| Compound | Space group | System | Method | Bulk modulus [GPa] |
|---|---|---|---|---|
| In$_5$C$_3$N | P6$_3$mc | - | PBEsol | 111 |
| Zr$_2$Ti$_2$Au | Cmmm | - | PBEsol | 119 |
| ScRh$_2$Ga | Cmcm | - | MACE-MPA-0 (machine-learned potential) | 125 |
| SrGeS$_3$ | Pm$\bar{3}$m | - | PBEsol | 69 |
| AlSeF | P$\bar{1}$ | keeping the AlTeF lattice | optPBE-vdW | 6 |
| TaNbCo$_4$ | P$\bar{3}$m1 | ordered P$\bar{3}$m1 structure with 62% unlike-atom pairs | MACE-MPA-0 (machine-learned potential) | 216 |
| AgLiIn2Te4 | Aem2 | - | PET-OMat-S+D3(BJ) (machine-learned potential) | 32 |
| COSe | R3m | - | HSE06+D3 | 4 |